DFT results

With ωB97M-V/SMD//B3LYP-D4, we obtain for aqueous-phase rupture of the Ge–O linkage in Ge(OH)2F-OSiH3, a cluster mimicking the oxide on SiGe, by the OH⁻ anion (3 further explicit waters, etchant at 1 mol/L, associative path) (remark: this method missed its lab check; the change with temperature is unreliable) an activation free energy at 80 °C (largest rise from the reactants or any earlier minimum) of 52.6 kJ/mol and a log10 k (Eyring, per bond, k in s⁻¹, 80 °C, 1 M etchant) of 5.1.
Calculations on Sc3NiSi3 (C2/m) (r2SCAN structure, axes b < a < c) with PBEsol + Boltzmann transport with a constant relaxation time (remark: the same calculation in r2SCAN missed its lab check on Hall coefficients for a constant mean free path) yield an orientationally averaged weak-field ordinary Hall coefficient at 295 K of 3.66 ×10⁻¹⁰ m³/C.